DFT results

Calculations on a free-standing (110) film of 5 cation layers cut from polar orthorhombic (Pmn21) HfO2 (indexed on a 3.4 × 5.1 × 3.8 Å cell, with 4 H2O taken up on each face per 47 Å² cell) with r²SCAN+rVV10 (remark: not checked against measurements) yield a surface stress along the cell's 7.23 Å edge (positive if tensile) of -0.22 N/m, a surface stress perpendicular to the cell's 7.23 Å edge (positive if tensile) of -0.57 N/m and a magnitude of the shear surface stress along the cell's 7.23 Å edge of 0.33 N/m.